DFT results

1. CuS2C2O6F6 [P-1], 2D sheet, 2-layer slab: r²SCAN+D4 cleavage energy Ecl 0.13 J m⁻²
2. ordered Si0.5Sn0.375Ge0.125 [P-43m]: LDA formation energy from the elements 0.13 eV atom⁻¹